{"compound": "aqueous-phase [Si(H2SiO4)(OH)3]−", "system": "tetrahedral, singlet, ligand bound by 1 O, protonated at O ×2; ligand, in any protonation state: silicate", "method": "ωB97M-V/SMD//B3LYP-D4 with no outer waters", "Si–O(ligand) Wiberg bond index": 0.73, "smallest Si–O(hydroxide) Wiberg bond index (WBI)": 0.74, "highest WBI among the Si–OH bonds": 0.77}